Computed values

Task: estimate the DFT-r2SCAN result for the v_Co⁰ defect in Al2Co (P4/mmm) (24-atom cell, Al-rich).
Answer: E_f 0.87 eV

Q: What does DFT (LDA) give for the O_i⁰ defect in ordered InP0.625Sb0.375 (Pm) (32-atom cell, from the pure elements) (remark: doubtful: it includes the strain energy of another functional's geometry)?
A: The E_f is -2.20 eV.

Q: What does vdW-DF-C09 give for the Nb_Ta⁰ defect (site 2 of 2) in Nb2TaP3 (Cm) (48-atom cell, from the pure elements) (remark: doubtful: it includes the strain energy of another functional's geometry)?
A: The E_f is -0.16 eV.

Q: What does PET-MAD-S 1.6 (machine-learned potential) give for the Y_Al⁰ defect in AlAg2Y3 (P-3m1) (36-atom cell, from the pure elements)?
A: The E_f is 2.32 eV.

Task: estimate the DFT (LDA) result for the v_Br⁰ defect (2-fold site) in SnBr2 (Pnma) (24-atom cell, Sn-rich) (remark: doubtful: it includes the strain energy of another functional's geometry).
Answer: E_f 1.53 eV

Task: estimate the DFT (LDA) result for a neutral W vacancy in TaWMoP3 (R3) (24-atom cell, from the pure elements) (remark: doubtful: it includes the strain energy of another functional's geometry).
Answer: E_f 2.09 eV

Q: What does r2SCAN+rVV10 give for the v_Se⁰ defect (next to 3 Mn) in MnCuSrSe3 (P21/m) (24-atom cell, from the pure elements) (remark: doubtful: it includes the strain energy of another functional's geometry)?
A: The E_f is 1.33 eV.

Q: What does DFT-r2SCAN give for the v_Sn⁰ defect (site 1 of 4) in ordered Sn6Ge0.5Si0.5O8 (P3m1) (30-atom cell, from the pure elements)?
A: The E_f is 3.65 eV.

Q: What does DFT-PBEsol give for the Ga_Al⁰ defect (next to 1 As and 5 P) in Al6GaP3As4 (P-1) (28-atom cell, from the pure elements)?
A: The E_f is 0.57 eV.

Q: What does DFT-HSE06 give for the v_O⁰ defect in PdK5O2I (P4/mmm) (36-atom cell, from the pure elements)?
A: The E_f is 4.03 eV.

Q: What does DFT-HSE06 give for the C_i⁰ defect in In4Ag (I4/mmm) (25-atom cell, Ag-rich) (remark: doubtful: it includes the strain energy of another functional's geometry)?
A: The E_f is 3.37 eV.

Task: estimate the N12 result for the N_P⁰ defect (site 2 of 2) in In4NP3 (Pmm2) (32-atom cell, from the pure elements) (remark: doubtful: it includes the strain energy of another functional's geometry).
Answer: E_f 1.74 eV